Computed values

* Si(111), with one OH on each top Si atom, ordered monolayer of the aminosilane C8H21NSi (O-H* + R-SiMe2(NMe2) → O-SiMe2R* + HNMe2, R = butyl), coverage 3.13 molecules nm⁻², 2 per surface cell: r2SCAN+rVV10 on rev-vdW-DF2 geometries (remark: not checked against measurements) energy change per molecule on reaction of the gas with the uncoated surface (negative if energy is released) -0.75 eV